Simulation summary

## α-cristobalite SiO₂(101) with a single-silanol density of 4.9 nm⁻², band of the O-H stretch of weakly hydrogen-bonded OH bonded to Si (the lower in wavenumber of 2 such; 2 modes per cell) at the reacting site before the step O-H* + HfI4 → O-HfI3* + HI, computational cell 1.6 nm² in area
DFT (PBEsol) results
remark: not checked against measurements; rough, from few k-points
in-plane IR intensity per cell (x + y): 1100 km/mol